Computed values

Q: What does r2SCAN give for tetragonal Ti₂Fe₂Ir₂GaAl (space group P4̄m2)?
A: The net magnetization is 0.00 μB/atom.

Q: What does r2SCAN give for Na4Sc3RuO8 (space group R-3m)?
A: The net magnetization is 0.00 μB/atom.

Task: estimate the r2SCAN+U result for α-Li₃VF₆.
Answer: net magnetization 0.20 μB/atom

Task: estimate the r2SCAN result for tetragonal Cr₂CoIr (space group I4/mmm).
Answer: net magnetization 0.00 μB/atom

Task: estimate the r2SCAN result for triclinic CuIrF₆ (space group P1̄).
Answer: net magnetization 0.25 μB/atom

Task: estimate the r2SCAN result for orthorhombic Rh₂VGe (space group Cmcm).
Answer: net magnetization 0.00 μB/atom

Q: What does r2SCAN+rVV10 give for PaP2S6 (space group P42/m)?
A: The net magnetization is 0.11 μB/atom.

Q: What does r2SCAN give for monoclinic Fe₃CoB₄ (space group Pm)?
A: The net magnetization is 0.00 μB/atom.

Q: What does r2SCAN+rVV10 give for triclinic C₂₆H₃₂N₆NiO₈ (space group P1̄)?
A: The net magnetization is 0.03 μB/atom.

Task: estimate the r2SCAN result for orthorhombic Fe₅CoGa₂ (space group Pbam).
Answer: net magnetization 1.78 μB/atom

Task: estimate the r2SCAN result for monoclinic Ni₃Pt (space group C2/m).
Answer: net magnetization 0.66 μB/atom
As measured, Ni0.75Pt0.25 (alloy) has a saturation moment per atom of 0.44 μB.

Task: estimate the r2SCAN+U result for monoclinic BaBi₂CoO₂(PO₄)₂ (space group P2₁/c).
Answer: net magnetization 0.19 μB/atom